When SnSi2CGe2 (space group Imm2) (+2.4% biaxial strain in the (001) plane) is calculated with PBE, the N(E) within ~0.2 eV of E_F is 0.212 states/eV per atom.
When Ta₂NbWMo₂ (space group Cmm2, No. 35) is calculated with r²SCAN, the N(E) within ~0.2 eV of E_F is 0.683 states/eV per atom.
We ran rev-vdW-DF2 on NbWSSe₃ (space group P3m1, No. 156) and found that its N(E) within ~0.2 eV of E_F is 0.464 states/eV per atom.
We ran r2SCAN+rVV10 on Ti₂NF₂I (space group Pmmm, No. 47) (on the lattice of Ti2NF2Br) and found that its N(E) within ~0.2 eV of E_F is 0.323 states/eV per atom.